At the HSE06 level, Bi on Ta's site in Ta3N5 (space group Cmcm) (on the 4c site with 6 N neighbours at a mean 2.08 Å) shows a d_min(Bi–N), q = +4 of 2.12 Å, a Δr(Bi) from the lattice site, q = +4 of 0.71 Å, a d_min(Bi–N), q = 0 of 2.09 Å, a Δr(Bi) from the lattice site, q = 0 of 0.09 Å, a d_min(Bi–N), q = -2 of 2.17 Å and a Δr(Bi) from the lattice site, q = -2 of 0.09 Å.